DFT results

When Mg$_2$MnI$_4$Br$_2$ (No. 12) is calculated with r2SCAN+rVV10, the total magnetic moment per atom is 0.56 Bohr magnetons per atom.